First-principles data

Compound	Space group	System	Theory	Remark	Result	lab value
TiGa7	Fm-3m	-1% biaxial strain in the (001) plane	r2SCAN	-	ρ 6.768 g cm⁻³; mean nearest-neighbor separation 2.833 Å; shortest Ga–X distance (X in the first shell) 2.833 Å; maximum distance from Ga to its first-shell neighbors 2.865 Å; perpendicular strain ε⊥ along the (001) normal 1.227 %	-
cubic C₄H₆AuF₆N₂P	Pa3̄, cubic	ε_[110] = -2%, uniaxial	rVV10	-	ρ 3.092 g cm⁻³; mean nearest-neighbor separation 1.345 Å; shortest P–X distance (X in the first shell) 1.647 Å; maximum distance from P to its first-shell neighbors 1.648 Å; mean ε_trans 0.766 %	-
Ca2MgNi4Sn3	P-4m2	-	r2SCAN	-	ρ 5.922 g cm⁻³; mean nearest-neighbor separation 2.669 Å; unit cell dimension a 4.373 Å; c lattice constant 10.20 Å; average distance from the Sn site to its first coordination shell 2.533 Å	-
trigonal NbMo₂O₈	P3̄m1, trigonal	-	r²SCAN+rVV10	-	ρ 4.091 g cm⁻³; mean nearest-neighbor separation 1.787 Å; unit cell dimension a 5.751 Å; c lattice constant 5.850 Å; average nearest-neighbor distance at the 6-coordinate Nb site 1.981 Å	-
hexagonal SrCd₃Ga₂	P6/mmm, hexagonal	-	r2SCAN	-	ρ 6.588 g cm⁻³; mean nearest-neighbor separation 2.951 Å; unit cell dimension a 6.053 Å; c lattice constant 4.483 Å; average nearest-neighbor distance at the 8-coordinate Cd site 2.934 Å	-
hexagonal Fe₄InGaN₂	P6̄m2, hexagonal	-	PBEsol	-	ρ 8.245 g cm⁻³; mean nearest-neighbor separation 2.098 Å; unit cell dimension a 2.906 Å; c lattice constant 12.01 Å; average nearest-neighbor distance at the 3-coordinate Fe site 1.905 Å	-
rhombohedral YInTeSe	R3m, rhombohedral	-	PBEsol	-	ρ 5.757 g cm⁻³; mean nearest-neighbor separation 3.009 Å; unit cell dimension a 4.191 Å; c lattice constant 23.34 Å; average nearest-neighbor distance at the 6-coordinate Y site 2.957 Å	-
Nb2MoSe8	C2/m	-	r2SCAN	-	ρ 4.662 g cm⁻³; mean nearest-neighbor separation 2.430 Å; unit cell dimension a 26.31 Å; unit-cell parameter b 4.918 Å; c lattice constant 5.030 Å; conventional-cell β 90.28 °	-
tetragonal Ga₃NAs₂	I4̄m2, tetragonal	-	r2SCAN	-	ρ 5.606 g cm⁻³; mean nearest-neighbor separation 2.248 Å; unit cell dimension a 3.755 Å; c lattice constant 15.67 Å; average nearest-neighbor distance at the 4-coordinate N site 2.106 Å	-
orthorhombic AlGa₂NAs₂	Imm2, orthorhombic	-	r2SCAN	-	ρ 5.060 g cm⁻³; mean nearest-neighbor separation 2.217 Å; unit cell dimension a 3.703 Å; unit-cell parameter b 3.781 Å; c lattice constant 15.48 Å; average nearest-neighbor distance at the 2-coordinate Al site 2.016 Å	-
rhombohedral Mn₂Ti₃AlS₈	R3̄m, rhombohedral	-	r2SCAN	-	ρ 3.327 g cm⁻³; mean nearest-neighbor separation 2.399 Å; unit cell dimension a 7.187 Å; c lattice constant 17.97 Å; average nearest-neighbor distance at the 6-coordinate Ti site 2.486 Å	-
monoclinic Ta₉Ir	C2/m, monoclinic	-	PBEsol	-	ρ 17.60 g cm⁻³; mean nearest-neighbor separation 2.792 Å; unit cell dimension a 13.75 Å; unit-cell parameter b 4.616 Å; c lattice constant 5.625 Å; conventional-cell β 105.9 °	-
pyrite-type platinum diantimonide	-	-	r2SCAN	-	ρ 10.60 g cm⁻³; mean nearest-neighbor separation 2.696 Å; unit cell dimension a 6.501 Å; average nearest-neighbor distance at the 4-coordinate Sb site 2.724 Å	density 10.91 g/cm³ (geversite, from X-ray cell), a = 6.43 Å (cubic)
tetragonal Ni₃RhPt₄	I4/mmm, tetragonal	-	PBEsol	-	ρ 16.59 g cm⁻³; mean nearest-neighbor separation 2.647 Å; unit cell dimension a 5.353 Å; c lattice constant 7.401 Å; average nearest-neighbor distance at the 12-coordinate Rh site 2.657 Å	-
MnNbS4	P2/m	-	r²SCAN+D3(BJ)	-	ρ 3.875 g cm⁻³; mean nearest-neighbor separation 2.395 Å; unit cell dimension a 5.913 Å; unit-cell parameter b 3.427 Å; c lattice constant 6.122 Å; conventional-cell β 107.5 °	-
monoclinic InPd₂SnBi	C2/m, monoclinic	-	r2SCAN	-	ρ 9.631 g cm⁻³; mean nearest-neighbor separation 2.730 Å; unit cell dimension a 13.59 Å; unit-cell parameter b 4.394 Å; c lattice constant 9.778 Å; conventional-cell β 129.3 °	-
RuPtCu2Al2	Fmm2	-	r2SCAN	-	ρ 9.484 g cm⁻³; mean nearest-neighbor separation 2.489 Å; unit cell dimension a 4.831 Å; unit-cell parameter b 9.436 Å; c lattice constant 7.332 Å; average nearest-neighbor distance at the 13-coordinate Pt site 2.785 Å	-
rhombohedral Sc₂RuAlO₆	R3̄, rhombohedral	-	r2SCAN	-	ρ 4.910 g cm⁻³; mean nearest-neighbor separation 1.947 Å; unit cell dimension a 5.254 Å; c lattice constant 13.32 Å; average nearest-neighbor distance at the 6-coordinate Sc site 2.150 Å	-
HfTiSe2Te2	C2/m	-	rev-vdW-DF2	-	ρ 6.856 g cm⁻³; mean nearest-neighbor separation 2.668 Å; unit cell dimension a 14.31 Å; unit-cell parameter b 3.709 Å; c lattice constant 6.487 Å; conventional-cell β 115.9 °	-
orthorhombic PbAg₂SnS₄	I222, orthorhombic	-	HSE06	-	ρ 5.678 g cm⁻³; mean nearest-neighbor separation 2.492 Å; unit cell dimension a 6.882 Å; unit-cell parameter b 7.553 Å; c lattice constant 7.538 Å; average nearest-neighbor distance at the 4-coordinate Pb site 3.033 Å	-
orthorhombic BaSrMg₅Au₅	Pmmm, orthorhombic	-	r2SCAN	-	ρ 7.998 g cm⁻³; mean nearest-neighbor separation 2.887 Å; unit cell dimension a 4.468 Å; unit-cell parameter b 5.994 Å; c lattice constant 10.32 Å; average distance from the Au site to its first coordination shell 2.847 Å	-
trigonal MoCr₃Al₂C₂	P3m1, trigonal	-	r2SCAN	-	ρ 5.952 g cm⁻³; mean nearest-neighbor separation 2.150 Å; unit cell dimension a 2.874 Å; c lattice constant 12.87 Å; average nearest-neighbor distance at the 3-coordinate Mo site 2.106 Å	-
monoclinic VSnPtSe₆	Cm, monoclinic	ferromagnetic (001) sheets with alternating magnetization	rVV10	-	ρ 6.606 g cm⁻³; mean nearest-neighbor separation 2.577 Å	-
cubic perovskite CaCrO₃	-	-	r2SCAN	not the ground state	ρ 4.407 g cm⁻³; mean nearest-neighbor separation 2.031 Å; unit cell dimension a 3.751 Å; average nearest-neighbor distance at the 6-coordinate Cr site 1.876 Å	-